First-principles data

When an Ag-on-Mg substitution (Ag_Mg) in magnesium aluminate spinel is calculated with DFT-HSE06 (remark: less sure for a partly filled d or f shell; the host's gap may be too narrow), the ε(+/2+) − Ev is 0.41 eV, the Ec − ε(+/2+) is 6.77 eV, the ε(0/+) − Ev is 1.26 eV, the Ec − ε(0/+) is 5.92 eV, the ε(-/0) − Ev is 2.58 eV and the Ec − ε(-/0) is 4.60 eV.

We ran DFT-PBEsol on interstitial Cl in 4H-SiC (P63mc) (4H polytype, charge +1) and found that its smallest eigenvalue of the on-site force-constant matrix of Cl is 5.4 eV/Å², its intermediate principal on-site spring constant k_mid of chlorine is 17.7 eV/Å² and its Cl self-force constant along the stiffest principal axis is 47.6 eV/Å².

When the reaction O-ZnCl* + H → O-Zn* + HCl (ligand's removal by a hydrogen atom; following O-H* + ZnCl2 → O-ZnCl* + HCl; the grafted Zn is bonded to one O and one OH of the surface) on hydroxylated α-cristobalite SiO2(101) with 4.9 single silanols per nm² (1.63 nm² cell) is calculated with ωB97M-V//r2SCAN+rVV10 (remark: not checked against measurements), the relative energy of the transition state (zero = separated reactants) is 0.69 eV, the backward barrier from the adsorbed products is 0.84 eV and the overall kinetic barrier for reaction and desorption (largest cumulative climb between any state and a later one) is 0.69 eV.

When Al,Ta-codoped polar orthorhombic Hf0.5Zr0.5O2 (Pca2₁) with 6.25% Al and 6.25% Ta on the cation sites ((001) film at -2% biaxial strain, one quasi-random Hf14Zr14Al2Ta2O64 cell, uniform polarization reversal with the polar and spacer layers swapping roles) is calculated with HSE06 on r2SCAN+rVV10 geometries (remark: not checked against measurements), the ΔEsw (switching barrier) is 67.2 meV per formula unit.

We ran DD-r2SCAN on F on O's site next to Ti on Hf's site in HfSiO4 (I41/amd) (in its lowest form at each charge) (remark: the supercell may bias an open shell's anisotropy; not checked against measurements) and found that its slope of defect formation energy vs. (001) biaxial tensile strain, charge state -1, Fermi level at VBM is -129 meV/%, its strain sensitivity of the defect formation energy under [100] uniaxial tensile stress, signed minimum over orientations (q = -1, Fermi level at VBM) is -95 meV/% and its strain coefficient of the formation energy (tension positive) for uniaxial loading along [100] with free lateral relaxation, most positive over orientations, charge -1, Fermi level at EV is -27 meV/%.

When Cr3Si with an amorphous structure (melt-quenched, begun with parallel moments) is calculated with r2SCAN on PBEsol geometries (remark: from only one cell; this functional tends to overestimate metals' moments; a learned potential made the glass), the DOS at EF is 0.75 states/(eV atom) and the energy above the Pm-3n crystal is 0.355 eV/atom.

We ran DFT-r2SCAN on a Zn atom (bonded to 4 O; 2.62 Å from the defect) at interstitial H (charge -1; as H on metal; nearest metals Zn at 1.6 Å, Zn at 1.9 Å, Ga at 2.5 Å, Zn at 2.6 Å and Ga at 3.0 Å) in a-InGaZnO (In:Ga:Zn = 1:1:2) (remark: not checked against measurements; a learned potential made the glass; usually not the lowest form at this charge; without the cell's charged background, about 0.2 eV higher per unit of positive charge; with the core hole its sign may differ) and found that its initial-state contribution to the Zn 1s binding energy shift from the average over Zn atoms in the defect-free film is -0.36 eV and its initial-state Zn 1s core-level binding energy shift relative to the same atom in the defect-free structure is 0.05 eV.

We ran CCSD(T)//ωB97X-D3(BJ) on gaseous BF3(PMe3) (name: trifluoro(trimethylphosphine)boron) (remark: not checked against measurements) and found that its VIE is 10.42 eV and its adiabatic IE to a weakly bound cationic complex of fragments is 8.33 eV.

When zirconia (ZrO2) (P42/nmc) (tetragonal structure, in tension along [100], other stresses relaxed) is calculated with RPBE, the true stress at 1% tensile strain is 1.63 GPa.

We ran DFT-PBEsol on the S–vacancy pair moving on the N sublattice in θ-tantalum nitride (P-6m2) (path: the lowest for long-range travel within one plane) (remark: a rival form or path lies close; not checked against measurements) and found that its ΔP_min, lowest principal value of the transition-state elastic dipole tensor less the orientational average of the ground-state one (P > 0 for expansion) is -2.3 eV, its intermediate principal component of the activation elastic dipole, saddle point minus orientation-averaged ground state (positive if it expands the crystal) is 4.4 eV and its largest eigenvalue of ΔPij = Pij(saddle) − ⟨Pij(ground state)⟩ averaged over orientations (positive for lattice expansion) is 11.5 eV.

We ran DFT-r2SCAN on a recoil event initiated on the hafnium sublattice of hafnium oxide (HfO2) (monoclinic baddeleyite structure, axes a < b < c, β = 99°, bonded to 7 O, 192-atom cell at 0 K, kicked along [-1 0.71 -0.52], 22° from pointing at a bonded neighbour, on a line that passes 0.8 Å from the O atom 4.9 Å ahead, one trajectory after a recoil of 32.6 eV) (remark: not checked against measurements) and found that its total formation energy of the relaxed residual defects is 4.94 eV.

When an O atom (bonded to C, and to Al of the surface) of intact adsorbed acetylacetone (enol) on hydroxylated (0001)-oriented α-Al2O3 slab with 5.1 singly coordinated and 5.1 bridging OH groups per nm² (coverage 0.73 per nm²) is calculated with PBEsol ΔSCF on r2SCAN+rVV10 geometries (remark: not checked against measurements; a bond of the surface opens), the ΔBE(O 1s) relative to gas-phase acacH (O bonded to C) is 1.10 eV.